First-principles data

At the PBEsol + Boltzmann transport with a constant mean free path level, BaPd5 (P6/mmm) (r2SCAN structure) (remark: the same calculation in r2SCAN missed its lab check) shows an apparent charge-carrier density from the modulus of the mean Hall constant at 295 K of 4.16 ×10²² cm⁻³ and a Hall mobility at 295 K divided by the mean free path in nm of 1.36 cm² V⁻¹ s⁻¹.

At the HSE06 level, CuZr$_{2}$Si$_{4}$ (Cmcm, orthorhombic) (geometry optimized at the r²SCAN level, axis convention c < a < b) shows an average Fermi velocity of 6.57 ×10⁵ m/s.